First-principles data

BEEF-vdW on rev-vdW-DF2 geometries run on clean MgO(100) surface, ordered monolayer of the phosphonic acid C12H27O3P (R-PO(OH)2 → RPO3H* + H*, R = dodecyl, H* on a surface anion) (remark: not checked against measurements; a small difference, which magnifies errors; at one density or more, protons moved, so the layer isn't quite the equation's product; at one density or more, the molecules pull a cation off the surface, and may etch it) finished: ΔE_rxn per additional molecule for a coverage change from 3.79 to 4.55 nm⁻² (exothermic if negative) = -4.6 eV
r2SCAN+rVV10 on rev-vdW-DF2 geometries run on unpassivated (110) face of rutile-structured SnO2, ordered monolayer of the phosphonic acid C6H2F5O3P (R-PO(OH)2 → RPO3H* + H*, R = pentafluorophenyl, H* on a surface anion) (remark: not checked against measurements; sensitive to the slab's thickness; a small difference, which magnifies errors; at one density or more, protons moved, so the layer isn't quite the equation's product) finished: ΔE_rxn per additional molecule for a coverage change from 1.86 to 2.33 nm⁻² (exothermic if negative) = -4.3 eV, ΔE_rxn per additional molecule for a coverage change from 2.33 to 3.11 nm⁻² (exothermic if negative) = -2.4 eV